Calculated properties

Co2Nb3Ge4 [C2/m] by hybrid DFT (HSE06) (remark: doubtful) => ΔEf -0.2 eV/atom
Ga6AsSb5 [C222] by DFT (PBEsol) => ΔEf -0.1 eV/atom
Fe2Co3 [R-3m] by RPA@PBEsol (remark: doubtful: it includes the strain energy of another functional's geometry) => ΔEf -0.1 eV/atom
Mg4NiPdGe2 [P-6m2] by DFT (PBEsol) => ΔEf -0.4 eV/atom
ilmenite zinc tin trioxide by BLYP => ΔEf -1.5 eV/atom
LiAgHgSiSe4 [Pc] by DFT (PBEsol) => ΔEf -0.5 eV/atom
MnNiSb2 [P-3m1] by DFT (r2SCAN) (remark: not the ground state) => ΔEf -0.2 eV/atom
TiNbGaC [P-6m2] by PET-OMat-S (machine-learned potential) => ΔEf -0.7 eV/atom